{"compound": "AgAl5SeS7", "space_group": "R3m, No. 160", "method": "r2SCAN", "enthalpy of formation [eV per atom]": -1.11}
{"compound": "CdCu7", "space_group": "Fm-3m, No. 225", "method": "PET-OMAD-S (machine-learned potential)", "lowest zone-center optical phonon frequency (negative if imaginary) [1/cm]": 82.84}
{"compound": "W3S2Se2Te2", "space_group": "P3m1, No. 156", "method": "HSE06+D3", "calculated band-gap energy [eV]": 1.13}
{"compound": "Cr3Ge", "space_group": "Pm-3n, No. 223", "system": "-1% [111] uniaxial strain", "method": "MACE-MPA-0 (machine-learned potential)", "E_strain [meV per atom]": 1.153, "longitudinal stress in uniaxial tension (+) or compression (−) [GPa]": -3.046}
{"compound": "TeO3", "space_group": "R-3c", "method": "SG4", "electron effective mass m* [mₑ]": 0.50}
{"compound": "ScVB2O6", "space_group": "R-3", "method": "PET-OMat-S (machine-learned potential)", "polycrystalline shear modulus in the Voigt-Reuss-Hill approximation [GPa]": 78.66, "VRH Young's modulus [GPa]": 203.9, "stiffness matrix element C11 [GPa]": 332.4, "stiffness matrix element C12 [GPa]": 135.9, "stiffness matrix element C13 [GPa]": 102.4, "stiffness matrix element C33 [GPa]": 207.7}
{"compound": "CuBaSO", "space_group": "Pmmm, No. 47", "system": "-1.5% [001] uniaxial strain", "method": "r2SCAN", "maximum first-shell bond length around sulfur [Å]": 2.193}
{"compound": "Cd4Pd2GaAl", "space_group": "P-6m2", "system": "+2.4% biaxial strain in the (0001) plane", "method": "r2SCAN", "cell length a [Å]": 4.506, "length of lattice vector c [Å]": 8.666, "mass density [g cm⁻³]": 8.272, "⟨d_NN⟩ [Å]": 2.724, "distance from palladium to the closest atom in its first coordination shell [Å]": 2.602, "maximum first-shell bond length around palladium [Å]": 3.003}
{"compound": "Al5Ni4Co", "space_group": "P3m1, No. 156", "system": "under 8 GPa", "method": "LDA", "DOS near E_F (about ±0.2 eV) [states/eV per atom]": 0.695, "spin polarization near the Fermi level [%]": -19.50, "largest atomic spin magnetic moment [μB]": 0.809}
{"compound": "PtCo2", "space_group": "Cmcm, No. 63", "method": "HSE06", "total magnetic moment per atom [μ_B/atom]": 1.50}
{"compound": "Co3Ge2", "space_group": "R-3m, No. 166", "method": "BLYP", "total magnetic moment per atom [μ_B/atom]": 0.17}
{"compound": "HfTa3Nb2Ru6", "space_group": "P4mm", "method": "PBEsol", "enthalpy of formation [eV per atom]": -0.33}